compound, case, method, remark, result
reaction Al(Me-amd)Cl2* → AlCl2* + Me-amd* on Al-terminated RuAl(100), "Me-amd: N,N'-dimethylacetamidinate", rev-vdW-DF2, -, Al-N distance in the transition state (breaking bond) 4.31 Å; magnitude of the transition state's imaginary frequency (rigid slab) 125 cm-1; net Bader charge on the adsorbate in the transition state -0.71 e; zero-point correction to the forward barrier -0.06 eV
the reaction Al(N(CH3)2)2(Me-amd)* → Al(N(CH3)2)(Me-amd)* + N(CH3)2* on Al/Rh-terminated RhAl(110), "Me-amd: N,N'-dimethylacetamidinate", rev-vdW-DF2, "the barrier may be far too high, as the path may not begin at the reactant's lowest pose", Al-N distance in the transition state (breaking bond) 2.62 Å; magnitude of the transition state's imaginary frequency (rigid slab) 165 cm-1; net Bader charge on the adsorbate in the transition state -0.19 e; zero-point correction to the forward barrier -0.06 eV
Al(N(CH₃)₂)2I* decomposition to Al(N(CH₃)₂)I* and N(CH₃)₂* on the Al-terminated (110) surface of Al₃Ta, -, rev-vdW-DF2, -, Al-N distance in the transition state (breaking bond) 2.91 Å; magnitude of the transition state's imaginary frequency (rigid slab) 174 cm-1; net Bader charge on the adsorbate in the transition state -1.19 e; zero-point correction to the forward barrier -0.05 eV
reaction Al(N(CH3)2)(dmap)* → Al(dmap)* + N(CH3)2* on Al-terminated θ-CuAl2(001), dmap: 1-dimethylamino-2-propoxide, rev-vdW-DF2, the saddle has no imaginary mode on a rigid slab, Al-N distance in the transition state (breaking bond) 3.81 Å; zero-point correction to the forward barrier -0.07 eV
surface reaction AlH(Me-amd)(ads) → AlH(ads) + Me-amd(ads) on Ir(111), "Me-amd: N,N'-dimethylacetamidinate", rev-vdW-DF2, -, Al-N distance in the transition state (breaking bond) 2.58 Å; magnitude of the transition state's imaginary frequency (rigid slab) 140 cm-1; net Bader charge on the adsorbate in the transition state 1.03 e; zero-point correction to the forward barrier 0.01 eV
ligand dissociation (Al(N(CH₃)₂)3Br* → Al(N(CH₃)₂)2Br* + N(CH₃)₂*) on the Al/Sc termination of Al₃Sc(111), -, rev-vdW-DF2, -, Al-N distance in the transition state (breaking bond) 2.59 Å; magnitude of the transition state's imaginary frequency (rigid slab) 130 cm-1; net Bader charge on the adsorbate in the transition state -1.28 e; zero-point correction to the forward barrier -0.09 eV
the reaction Al(N(CH3)2)2* → Al(N(CH3)2)* + N(CH3)2* on Al/Ni-terminated NiAl(110), -, rev-vdW-DF2, -, Al-N distance in the transition state (breaking bond) 2.89 Å; magnitude of the transition state's imaginary frequency (rigid slab) 121 cm-1; net Bader charge on the adsorbate in the transition state 0.15 e; zero-point correction to the forward barrier -0.05 eV
AlH₃(N(CH₃)₃)* decomposition to AlH₃* and N(CH₃)₃* over Cu(111), -, rev-vdW-DF2, it probably has a faster way to split, Al-N distance in the transition state (breaking bond) 3.51 Å; magnitude of the transition state's imaginary frequency (rigid slab) 56 cm-1; net Bader charge on the adsorbate in the transition state 0.29 e; zero-point correction to the forward barrier -0.08 eV